| formula | symmetry | case | functional | result |
|---|---|---|---|---|
| Pb2RbPBr2 | No. 187 | ε_biax = -2% in the (0001) plane | r²SCAN | ΔE vs. the undeformed cell 4.493 meV atom⁻¹; direction-averaged in-plane stress σ_ip (positive for tension) -1.091 GPa |
| Sc2Ge2Te5 | No. 164 | ε_biax = -2.4% in the (0001) plane | LDA | ΔE vs. the undeformed cell 9.885 meV atom⁻¹; direction-averaged in-plane stress σ_ip (positive for tension) -2.514 GPa |
| TiCuRbN2 | No. 115 | uniaxial [100] strain of -1.5% | PET-MAD-S 1.6 (machine-learned potential) | ΔE vs. the undeformed cell 1.585 meV atom⁻¹; uniaxial stress (tension positive) -1.919 GPa |
| InGaSSe | - | sheet, -0.75% biaxial strain in its plane | GGA-PBEsol | ΔE vs. the undeformed cell 1.098 meV atom⁻¹; mean in-plane stress (σ_xx + σ_yy)/2 (negative in compression) -0.667 N/m |
| SnSi2CGe2 | Imm2 | +1.2% biaxial strain in the (100) plane | MACE-MPA-0 (machine-learned potential) | ΔE vs. the undeformed cell 2.291 meV atom⁻¹; direction-averaged in-plane stress σ_ip (positive for tension) 1.554 GPa |
| Rb2SnI6 | Fm-3m | +2.4% biaxial strain in the (001) plane, other dimensions held | GGA-PBE | ΔE vs. the undeformed cell 2.552 meV atom⁻¹; direction-averaged in-plane stress σ_ip (positive for tension) 0.349 GPa |
| SnSi7Ge8 | No. 8 | ε_biax = +1.2% in the (100) plane | MACE-MPA-0 (machine-learned potential) | ΔE vs. the undeformed cell 2.893 meV atom⁻¹; direction-averaged in-plane stress σ_ip (positive for tension) 1.674 GPa |
| SnHfS2Se2 | No. 10 | (100) plane strained biaxially by +3%, remaining dimensions unchanged | PET-OMat-S+D3(BJ) (machine-learned potential) | ΔE vs. the undeformed cell 17.69 meV atom⁻¹; direction-averaged in-plane stress σ_ip (positive for tension) 3.720 GPa |
| SiGe | No. 11 | ε_biax = -1% in the (001) plane | Tersoff (force field) | ΔE vs. the undeformed cell 2.577 meV atom⁻¹; direction-averaged in-plane stress σ_ip (positive for tension) -1.969 GPa |
| Ga4PAsSb2 | No. 1 | under uniaxial strain of +2.25% in the [100] direction, other dimensions fixed | GGA-PBE | ΔE vs. the undeformed cell 3.983 meV atom⁻¹; uniaxial stress (tension positive) 2.276 GPa |
| InSc4N5 | No. 166 | ε_biax = -0.8% in the (0001) plane | GGA-PBE | ΔE vs. the undeformed cell 2.267 meV atom⁻¹; direction-averaged in-plane stress σ_ip (positive for tension) -3.681 GPa |
| RhFeSc | No. 74 | ε_biax = +1.5% in the (001) plane | PET-OMat-S (machine-learned potential) | ΔE vs. the undeformed cell 3.465 meV atom⁻¹; direction-averaged in-plane stress σ_ip (positive for tension) 2.398 GPa |